Computed values

r2SCAN+rVV10 run on rhombohedral C16H39NaO6Si3 (R3) finished: d_NN(H–C) = 1.09 Å, d_NN(C–O) = 1.41 Å, d_NN(Si–O) = 1.71 Å, d_NN(Si–C) = 1.79 Å, d_NN(Na–O) = 2.37 Å
r2SCAN+rVV10 run on monoclinic TiNbSe4 (C2/m) finished: d_NN(Ti–Se) = 2.56 Å, d_NN(Nb–Se) = 2.59 Å